Computed values

compound	space group	theory	result
tetragonal BaCuAlGe2	I-4m2, No. 119	r2SCAN	interband contribution to ε2 at 0.5 eV 27; interband contribution to ε2 at 0.75 eV 28; interband contribution to ε2 at 1 eV 21; interband contribution to ε2 at 1.25 eV 24; interband contribution to ε2 at 1.5 eV 23; interband contribution to ε2 at 2 eV 20
Sr3Pd3Zn2	Cmcm	r2SCAN	interband contribution to ε2 at 0.5 eV 68; interband contribution to ε2 at 0.75 eV 50; interband contribution to ε2 at 1 eV 28; interband contribution to ε2 at 1.25 eV 21; interband contribution to ε2 at 1.5 eV 20; interband contribution to ε2 at 2 eV 13
monoclinic Y6C2PTe3	C2/m, No. 12	r2SCAN	interband contribution to ε2 at 0.5 eV 3.5; interband contribution to ε2 at 0.75 eV 0.91; interband contribution to ε2 at 1 eV 0.31; interband contribution to ε2 at 1.25 eV 0.12; interband contribution to ε2 at 1.5 eV 1.1; interband contribution to ε2 at 2 eV 8.4
Pd2SnBi	Pmmn	r2SCAN	interband contribution to ε2 at 3 eV 8.2; interband contribution to ε2 at 5 eV 5.2
orthorhombic LaGaN	Cmcm, No. 63	r2SCAN	interband contribution to ε2 at 0.5 eV 19; interband contribution to ε2 at 0.75 eV 6.8; interband contribution to ε2 at 1 eV 8.4; interband contribution to ε2 at 1.25 eV 9.5; interband contribution to ε2 at 1.5 eV 5.6; interband contribution to ε2 at 2 eV 7.7
TiPd4Al5	P4/mmm	r2SCAN	interband contribution to ε2 at 0.5 eV 95; interband contribution to ε2 at 0.75 eV 55; interband contribution to ε2 at 1 eV 28; interband contribution to ε2 at 1.25 eV 19; interband contribution to ε2 at 1.5 eV 17; interband contribution to ε2 at 2 eV 12
TiNiRh4Zn2	P4/mmm	r2SCAN	interband contribution to ε2 at 0.5 eV 40; interband contribution to ε2 at 0.75 eV 41; interband contribution to ε2 at 1 eV 57; interband contribution to ε2 at 1.25 eV 42; interband contribution to ε2 at 1.5 eV 34; interband contribution to ε2 at 2 eV 31
tetragonal Ir2CoGa	P4/mmm, No. 123	r2SCAN	interband contribution to ε2 at 3 eV 20; interband contribution to ε2 at 5 eV 8.7
Co2Ni3Ir	Cmmm	r2SCAN	interband contribution to ε2 at 0.5 eV 86; interband contribution to ε2 at 0.75 eV 44; interband contribution to ε2 at 1 eV 46; interband contribution to ε2 at 1.25 eV 46; interband contribution to ε2 at 1.5 eV 40; interband contribution to ε2 at 2 eV 29
orthorhombic Sr2AgZn5	Cmcm, No. 63	r2SCAN	interband contribution to ε2 at 0.5 eV 101; interband contribution to ε2 at 0.75 eV 74; interband contribution to ε2 at 1 eV 51; interband contribution to ε2 at 1.25 eV 35; interband contribution to ε2 at 1.5 eV 24; interband contribution to ε2 at 2 eV 14
Zr4C2BiP	P-6m2	r2SCAN	interband contribution to ε2 at 3 eV 11; interband contribution to ε2 at 5 eV 9.6
tetragonal WMoRh	I4mm, No. 107	r2SCAN	interband contribution to ε2 at 3 eV 26; interband contribution to ε2 at 5 eV 13
BaPtZn2	R3m	r2SCAN	interband contribution to ε2 at 0.5 eV 57; interband contribution to ε2 at 0.75 eV 41; interband contribution to ε2 at 1 eV 24; interband contribution to ε2 at 1.25 eV 20; interband contribution to ε2 at 1.5 eV 16; interband contribution to ε2 at 2 eV 11
TaNb5W6	Immm	r2SCAN	interband contribution to ε2 at 3 eV 20; interband contribution to ε2 at 5 eV 24
tetragonal Ba2Pt3InGa4	P-4m2, No. 115	r2SCAN	interband contribution to ε2 at 0.5 eV 61; interband contribution to ε2 at 0.75 eV 44; interband contribution to ε2 at 1 eV 33; interband contribution to ε2 at 1.25 eV 27; interband contribution to ε2 at 1.5 eV 23; interband contribution to ε2 at 2 eV 16
orthorhombic Mn2Al	Cmcm, No. 63	r2SCAN	interband contribution to ε2 at 3 eV 12; interband contribution to ε2 at 5 eV 8.9